First-principles data

NbPdCu2 [Pmmn] by r2SCAN => calculated VBM–CBM gap 0.00 eV
Fe₂Ir₅Ru₂ [C2/m] by r2SCAN => calculated VBM–CBM gap 0.00 eV